First-principles data

Compound; Symmetry; Case; Method; Result
(10-10) wurtzite Si0.5Ge0.5 surface; -; 16.9 Å film, hydrogen-capped; HSE06@PBE; valence band maximum below the vacuum level 4.64 eV
iron cobalt nickel boride (Fe2CoNiB2); Fmm2; (110) slab, 5.3 Å film; DFT-PBEsol; "density of states within about 0.2 eV of the Fermi energy 0.823 states/eV per atom; electron spin polarization in an energy window around E_F -40.37 %; maximum local spin moment 2.553 Bohr magnetons"